CuAu-ordered InAlAs2 (P-4m2), Mg on Al's site, in the growth that favours it most by r2SCAN+rVV10 with HSE06 band edges => formation energy with Fermi level in mid gap 0.22 eV
B2S2O9 (C2) by r2SCAN+rVV10 => layer thickness between outermost nuclei 7.13 Å, layer spacing in the crystal 8.42 Å, shortest contact between layers 2.84 Å
MoO8N2(10-1) slab (P2_1/c), outermost layer a half-occupied layer of O, subsurface N, 2 O, O, Mo, O, a half-occupied layer of O and 2 O by r2SCAN+rVV10 => tensile surface stress averaged over directions 0.0 N/m
LiO8(11-20) slab (R-3m), outermost layer LiO4, subsurface 4 O and, on the other side, outermost layer 4 O, subsurface LiO4 by r2SCAN => mean surface energy 0.16 J/m², mean tensile surface stress averaged over directions 0.0 N/m